DFT results

At the r2SCAN+rVV10 level, the reaction PH3(g) → PH2* + H* (dissociative adsorption; PH2 goes to the Si atom and H to the As atom) at the two atoms of one dimer (bare Si and bare As) on 2×1 reconstruction of the clean Si(001) surface (2.36 nm² cell) shows a P-Si distance at the transition state (a bond that the reaction forms) of 2.28 Å, a H-As distance at the transition state (a bond that the reaction forms) of 1.92 Å, a P-H distance at the transition state (a bond that the reaction breaks) of 1.65 Å and a lower bound on the transition state's imaginary frequency of 900 cm-1.
According to r2SCAN+rVV10, the reaction PH3(g) → PH2* + H* (dissociative adsorption) at the two atoms of the upper terrace's last dimer (bare Si and bare Si) on Si(001)-(2×1):H surface with SB steps of the rebonded type, bare only at the reaction site (4.73 nm² cell) has a P-Si distance at the transition state (a bond that the reaction forms) of 2.29 Å, a H-Si distance at the transition state (a bond that the reaction forms) of 2.17 Å, a P-H distance at the transition state (a bond that the reaction breaks) of 1.53 Å and a lower bound on the transition state's imaginary frequency of 871 cm-1.
At the r2SCAN+rVV10 level, the reaction PH3(g) → PH2* + H* (dissociative adsorption; PH2 goes to the Si atom and H to the Ge atom) at the two atoms of one dimer (bare Ge and bare Si) on 2×1 reconstruction of the clean Ge(001) surface (2.56 nm² cell) shows a P-Si distance at the transition state (a bond that the reaction forms) of 2.28 Å, a H-Ge distance at the transition state (a bond that the reaction forms) of 1.97 Å, a P-H distance at the transition state (a bond that the reaction breaks) of 1.62 Å and a lower bound on the transition state's imaginary frequency of 876 cm-1.
According to r2SCAN+rVV10, the reaction PH3(g) → PH2* + H* (dissociative adsorption) at the two atoms of one dimer (bare Si and bare Si) on (2×1) structure of the clean Si0.25Ge0.75(001) surface (2.51 nm² cell) (remark: one random arrangement of the alloy) has a P-Si distance at the transition state (a bond that the reaction forms) of 2.28 Å, a H-Si distance at the transition state (a bond that the reaction forms) of 2.05 Å, a P-H distance at the transition state (a bond that the reaction breaks) of 1.57 Å and a lower bound on the transition state's imaginary frequency of 893 cm-1.